Calculations on K2AgI2Br in #71 with PBEsol+D3(BJ) yield an average electron effective mass of 0.31 m0.
Calculations on Mg2TiGa in #123 with PBEsol yield a stiffness matrix element C13 of 40.40 GPa, a stiffness matrix element C33 of 136.1 GPa, a stiffness matrix element C44 of 66.58 GPa, an intraband plasma frequency ω_p (isotropic average) of 3.791 eV, an in-plane Drude plasma frequency of 3.962 eV and an unscreened plasma frequency along c of 3.422 eV.